## 3C-SiC (F-43m), C vacancy
r²SCAN results
(+/2+) thermodynamic transition level above the valence band edge: 1.30 eV
(0/+) thermodynamic transition level above the valence band edge: 1.52 eV

## hexagonal WS2 (P-6m2, hexagonal), Cl-for-S substitution, 2h site at (1/3, 2/3, 0.08)
r2SCAN+rVV10 with HSE06 band edges results
(0/+) thermodynamic transition level above the valence band edge: 1.16 eV
(0/+) thermodynamic transition level below the conduction band edge: 0.52 eV
(-/0) thermodynamic transition level above the valence band edge: 1.58 eV
(-/0) thermodynamic transition level below the conduction band edge: 0.11 eV

## rhombohedral Y2Te3 (R-3m, rhombohedral), Y vacancy defect, growth conditions most conducive to defect formation
r2SCAN+rVV10 with HSE06 band edges results
remark: further charges may be stable
defect formation energy at the valence band maximum (q = -3): 4.52 eV

## cubic Ga8As7P (F-43m, cubic), As vacancy defect, Wyckoff position 4a (0, 0, 0)
r2SCAN with HSE06 band edges results
remark: further charges may be stable
(0/+) thermodynamic transition level above the valence band edge: 1.48 eV
(0/+) thermodynamic transition level below the conduction band edge: 0.01 eV

## pentahydroborite (CaB2O(OH)6·2H2O), neutral B vacancy defect, 2i, frac. coords. 0.12 0.82 0.84, μ_B at the B-rich limit
r2SCAN+rVV10 results
ΔE_f: 8.41 eV

## FeSi2 (Cmce), self-trapped electron
r²SCAN results
remark: no self-trapped carrier was found
self-trapping energy: 0.00 eV

## monoclinic HfSe3 (P21/m, monoclinic), (10-1)-oriented surface, top layer Se, then 2 Se, from the bulk band edges
HSE results
electron affinity χ: 4.58 eV

## wurtzite AlN, N vacancy defect
DD-RSH-CAM results
ZPL (e⁻ capture at q = +2): 4.88 eV
relaxation energy for electron capture in charge state +2: 1.16 eV
average vibrational quantum for electron capture by a centre of charge +2: 59 meV
lower-bound estimate of the Huang–Rhys parameter S for electron trapping in charge state +2: 19.5
classical barrier for nonradiative electron capture in the +2 charge state: 2.98 eV
emission maximum assuming radiative electron capture by a center of charge +2: 3.72 eV

## sulvanite Cu3VS4 (P-43m, cubic), H in an interstitial position, growth conditions most conducive to defect formation
r2SCAN with HSE06 band edges results
formation energy with the Fermi level at midgap: 1.95 eV

## K2NiF4-type Ca2SiO4 (I4/mmm, tetragonal), Al-for-Si substitution
r2SCAN with HSE06 band edges results
remark: further charges may be stable
number of unpaired spins in charge state 0: 1
number of unpaired spins in charge state -1: 0.00

## ScMnRh2 (P4/mmm), (001) surface, ending in ScMn over 2 Rh
r²SCAN results
WF: 2.88 eV

## tetragonal Cu2MgSiTe4 (I-42m, tetragonal), (101)-oriented surface, top layer half a plane of Mg, then Te, from the bulk band edges
HSE results
electron affinity χ: 4.03 eV

## trigonal Ba4Ir2O9 (P-3m1, trigonal), (10-10)-oriented surface, top layer half a plane of O, then O
r²SCAN results
O surface-atom displacement along the outward normal, referenced to the slab center: 0.28 angstrom

## orthorhombic TaNb11 (Immm, orthorhombic), (100)-oriented surface, top layer TaNb11, then TaNb11
r²SCAN results
γ_surf: 2.26 J m-2

## triclinic Au2Sb3Xe2F19 (P-1, triclinic), (11-1)-oriented surface, top layer F, then F and F, from the bulk band edges
HSE results
electron affinity χ: 7.31 eV

## chalcopyrite ZnGeP2, Ge-on-Zn antisite defect
r2SCAN with HSE06 band edges results
ZPL position for hole capture by a center of charge +1: 1.09 eV
lattice relaxation energy for hole capture by the +1 charge state: 0.28 eV
mean energy of the phonons coupled to hole capture by a centre of charge +1: 34 meV
lower bound on the Huang–Rhys factor S for hole capture in charge state +1: 8.1
classical barrier height E_b for nonradiative h⁺ capture at q = +1: 0.60 eV
vertical emission energy for radiative hole capture by the +1 state: 0.81 eV

## tetragonal AgMg2InTe4 (I-42m, tetragonal), F-for-Te substitution, growth conditions most conducive to defect formation
r2SCAN+rVV10 with HSE06 band edges results
defect formation energy at the valence band maximum (q = +1): 1.00 eV
defect formation energy at the valence band maximum (q = 0): 2.10 eV
defect formation energy at the valence band maximum (q = -1): 3.26 eV

## triclinic Y4Hf3O12 (P-1, triclinic), (01-1)-oriented surface, top layer 2 O, then O, from the bulk band edges
HSE results
E_vac − E_VBM: 7.53 eV

## YRuO4 (P21/c), (10-1) surface, ending in Y over RuO, from the bulk band edges
HSE results
electron affinity χ: 4.38 eV

## Cu2CdSnTe2S2 (I-42m, tetragonal), randomly mixed alloy
r2SCAN+rVV10 results
ΔE_mix: 31.9 meV/atom
ΔH_mix/[x(1 − x)]: 0.255 eV per shared site
calculated density: 5.63 g/cm³
volume in excess of the Vegard's law prediction: -0.3 %

## ZnAl2Se4 (I-4), Si on Al's site, site 2c at 0 0.5 0.25
r2SCAN with HSE06 band edges results
number of unpaired spins in charge state +1: 0.00
number of unpaired spins in charge state 0: 1
number of unpaired spins in charge state -1: 0.00

## rhombohedral RbPt2S3 (R-3m, rhombohedral), As-for-S substitution
r2SCAN with HSE06 band edges results
(0/+) thermodynamic transition level above the valence band edge: 0.63 eV
(0/+) thermodynamic transition level below the conduction band edge: 1.54 eV
(-/0) thermodynamic transition level above the valence band edge: 1.12 eV
(-/0) thermodynamic transition level below the conduction band edge: 1.05 eV

## orthorhombic InAlN2 (Pna21, orthorhombic), neutral Al vacancy defect, aluminum-rich environment
r²SCAN results
unrelaxed formation energy E_f: 10.47 eV
variation of the total magnetic moment: 3 μ_B

## wurtzite GaN (P63mc, hexagonal), complex of a Fe-for-Ga substitution and a B-for-Ga substitution
r²SCAN results
(0/+) thermodynamic transition level above the valence band edge: 0.08 eV
(-/0) thermodynamic transition level above the valence band edge: 2.35 eV

## monoclinic C4H4CaO6 (C2/c, monoclinic), S-for-O substitution, 8f site at (0.1, 0.46, 0.8)
r2SCAN+rVV10 with HSE06 band edges results
number of unpaired spins in charge state +1: 1
number of unpaired spins in charge state 0: 0.00

## cubic Zr6In2N (Fm-3m, cubic), (110)-oriented surface, top layer Zr2In2N, then 4 Zr
r²SCAN results
WF: 3.62 eV

## Mg3CdS4 (P-43m), (110) surface, ending in Mg2S2 over MgCdS2, from the bulk band edges
r²SCAN results
electron affinity χ: 3.35 eV

## orthorhombic Cu3NbSe2S2 (Cmm2, orthorhombic), S vacancy defect
r2SCAN with HSE06 band edges results
(0/+) thermodynamic transition level above the valence band edge: 1.00 eV
(0/+) thermodynamic transition level below the conduction band edge: 1.32 eV
(-/0) thermodynamic transition level above the valence band edge: 2.04 eV
(-/0) thermodynamic transition level below the conduction band edge: 0.28 eV

## CuAu-type InGaAs2, complex of a Be-for-Ga substitution and a Be-for-Ga substitution, ordered alloy
HSE results
remark: Be_Ga–Be_Ga(-2) can rearrange into a lower defect; shallow levels aren't counted
most favorable charge state for all E_F from VBM to CBM: -2 e

## Ag2BeSiSe4 (I-4), Se on Si's site, in the growth that favours it most
r2SCAN with HSE06 band edges results
remark: further charges may be stable
formation energy with the Fermi level at midgap: 1.56 eV

## ZB GaAs, complex of a Ga-on-As antisite defect and an As-on-Ga antisite defect
HSE results
(0/+) thermodynamic transition level above the valence band edge: 0.14 eV
(0/+) thermodynamic transition level below the conduction band edge: 1.21 eV
(2-/0) thermodynamic transition level above the valence band edge: 1.11 eV
(2-/0) thermodynamic transition level below the conduction band edge: 0.24 eV

## hexagonal Ni2SbTe2 (P63/mmc, hexagonal), neutral Ni vacancy defect, nickel-rich environment
r2SCAN+rVV10 results
unrelaxed formation energy E_f: 1.23 eV
variation of the total magnetic moment: 0.0 μ_B